Calculated properties

Within Boltzmann equation in PET-MAD, on a structure that the potential relaxed and DFT didn't, Ag2MgSnTe4 (I-4) (temperature: 300) is found to have a directionally averaged lattice contribution to the thermal conductivity at 300 K (MLFF + BTE) of 1.28 W/(m K), a lattice thermal conductivity along the most conductive direction at 300 K from the Boltzmann transport equation with a machine-learned potential of 1.31 W/(m K), a MLIP-BTE phonon thermal conductivity at 300 K, minimised over all directions of 1.23 W/(m K), a κL,max/κL,min at 300 K (MLIP, BTE) of 1.06, a mean lattice contribution to the thermal conductivity at 300 K with all elements monoisotopic (Boltzmann equation, machine-learnt potential) of 1.29 W/(m K) and a phonon ⟨Γ/ω⟩ at 300 K (MLIP, BTE) of 3.94 %.
Within r²SCAN, Ti7B10N2 (R-3m) (spin-orbit: if heavy) is found to have a ρ(300 K) for 8 nm × 8 nm wire (r2SCAN, SOC-corrected where applicable) of 47.3 μΩ-cm.
Rb6In3As5 (Cmce) was studied in r2SCAN+rVV10, where its D_calc equals 4.31 g/cc and its cohesive energy equals 2.58 eV per atom.
a (012)-oriented Co2Fe4TeSe5 surface (Pmm2) was studied in r²SCAN, where its specific surface energy equals 0.19 J m-2.
Within r2SCAN+rVV10, Cs2InGaTe4 (C2/c) is found to have an atomic volume of 40.9 Å³ per atom.
Within r²SCAN, PtSnO4 (Cmmm) is found to have a formation energy from the elements of -1.22 eV per atom.
K3NaBe2F8 (P-3m1) was studied in r²SCAN, where its incompressibility equals 39 GPa.
TiTaTe4 (P2/m) was studied in r2SCAN+D4, where its D_calc equals 7.35 g/cc, its ΔE vs. competing phases equals 15 meV/atom and its density of states at the Fermi level equals 0.53 per eV per atom.
ordered Ge0.75Si0.25 (P-4m2) was studied in a model fitted to full electron-phonon transport (PBEsol, on bands fitted to HSE06's, with spin-orbit coupling), where its highest direction-averaged hole power factor (PF), modeled by a fit to full matrix elements equals 47 μW/(cm K²).
Within r2SCANh, CsLu(O2)2 (I41/a) is found to have a magnetization M of 0.00 Bohr magnetons per atom.
Within r2SCAN+rVV10, for the best-conducting or the mean polarisation, SnBi3Sb6 (R3m) (wavelength: 633, thickness: 10) (remark: above a zero of ε1 at 0.35 eV that is too damped to count) is found to have a first plasmon energy Ep (best-conducting or mean polarisation) of 14.82 eV.
Within r²SCAN, HgZnAsCl (Pna21) is found to have a magnetization M of 0.00 Bohr magnetons per atom.
Rh2Zr2O7 (Fd-3m) was studied in r²SCAN, where its shear elastic modulus equals 120 GPa and its Young's modulus (Y) equals 312 GPa.
Within PBEsol+U, PdU2S4 (Fdd2) (remark: without LO-TO splitting) is found to have a highest-frequency Γ mode without LO–TO splitting of 328 cm⁻¹.
Within r²SCAN, Hf31C16N16 (R3m) is found to have an atomic volume of 12.2 Å³ per atom.
Within r2SCAN+rVV10, Li2SrCa2Ge2Te4Se2 (R-3m) is found to have an atomic volume of 27.0 Å³ per atom.
CsRb3Ir4Ta4O24 (Pmm2) was studied in HSE06, where its calculated band gap Eg equals 1.42 eV.
Within Meep, on r2SCAN with the gap of HSE06, NaSrCaGeN3 (C2/c) is found to have a WGP extinction ratio at 193 nm of 37.6 dB and a WGP transmission T (λ = 193 nm) of 25 %.
Hf3GeO8 (I-42m) was studied in r²SCAN, where its D_calc equals 9.43 g/cc, its ΔE vs. competing phases equals 12 meV/atom and its cohesive energy equals 7.11 eV per atom.
Within r²SCAN, VMnCo4Ge2 (R-3m) is found to have an atomic volume of 11.7 Å³ per atom.
The (1-10) surface of Cs3As4OCl6F7 (P1) was studied in r²SCAN, where its specific surface energy equals 0.08 J m-2.
CaIn2GeN4 (I-42m) was studied in r²SCAN, where its D_calc equals 5.71 g/cc, its ΔE vs. competing phases equals 38 meV/atom and its cohesive energy equals 4.15 eV per atom.
Within r²SCAN, a (023)-oriented post-perovskite calcium iridate surface is found to have a specific surface energy of 1.53 J m-2.
LaSi2 (P6/mmm) was studied in r2SCAN, for the best-conducting or the mean polarisation (remark: above a zero of ε1 at 3.38 eV that is too damped to count), where its first plasmon energy Ep (best-conducting or mean polarisation) equals 13.95 eV.